Computed values

Ca3Zn2Si3 [Cmcm]
functional: r²SCAN
mean interband ε2 from 800 to 2500 nm: 15